{"compound": "VSnGe", "space_group": "P3212", "method": "BLYP", "remark": "doubtful: it includes the strain energy of another functional's geometry", "enthalpy of formation [eV per atom]": 0.34}
{"compound": "Ti2Mo2N3", "space_group": "I4/mmm", "method": "DFT-PBEsol", "enthalpy of formation [eV per atom]": -1.24}
{"compound": "Co3 Zn1", "space_group": "P6̄m2", "method": "DFT (LDA)", "enthalpy of formation [eV per atom]": -0.01}
{"compound": "Ag4 Al1 Ga3 S8", "space_group": "C2", "method": "PBEsol+D3", "remark": "doubtful: it includes the strain energy of another functional's geometry", "enthalpy of formation [eV per atom]": -0.71}
{"compound": "Cu8Ni4In3Sn", "space_group": "I4mm", "method": "DFT-PBEsol", "enthalpy of formation [eV per atom]": -0.04}
{"compound": "Hg4 Mg2 S2 Se1 Te3", "space_group": "P1", "method": "DFT-HSE06", "enthalpy of formation [eV per atom]": -0.58}
{"compound": "V3GaO8", "space_group": "Cm", "method": "MS-B86bl", "remark": "doubtful: it includes the strain energy of another functional's geometry", "enthalpy of formation [eV per atom]": -2.12}
{"compound": "YAl", "space_group": "Pm-3m", "method": "MACE-MPA-0 (machine-learned potential)", "enthalpy of formation [eV per atom]": -0.42}
{"compound": "H6 Mg2 Ru1", "space_group": "Fm3̄m", "method": "PET-MAD-S 1.6 (machine-learned potential)", "enthalpy of formation [eV per atom]": -0.38}
{"compound": "B1 In1 N1 P1", "space_group": "Cm", "method": "DFT-PBEsol", "enthalpy of formation [eV per atom]": 0.13}
{"compound": "Au1 C2 S1 V4", "space_group": "P6̄m2", "method": "DFT-r2SCAN", "enthalpy of formation [eV per atom]": -0.68}
{"compound": "Al1 Mg1 Ni1 Pt1", "space_group": "F4̄3m", "method": "SevenNet-0 (machine-learned potential)", "enthalpy of formation [eV per atom]": -0.72}